First-principles data

CuAu-I ordered InGaAs2, Ag on the Ga site, alternating In and Ga (001) planes (real alloy largely random), charge state -2
functional: r2SCAN
remark: such values missed their lab check, which had only other elements; one k-point can split like atoms by about 0.3 eV
initial-state In 3d core-level binding energy shift relative to the pristine crystal for an atom 4.1 Å from the defect center: -0.52 eV
ΔE_B(In 3d) relative to the perfect crystal (initial state, mean of 7 atoms 4.2 Å from the defect centre): -0.52 eV
ΔE_B(Ga 2p) relative to the perfect crystal (initial state, mean of 4 atoms 4.2 Å from the defect centre): -0.59 eV